DFT results

[rev-vdW-DF2] NH4In2I3 in Amm2: density = 4.19 g/cm³, energy above competing phases = 30 meV/atom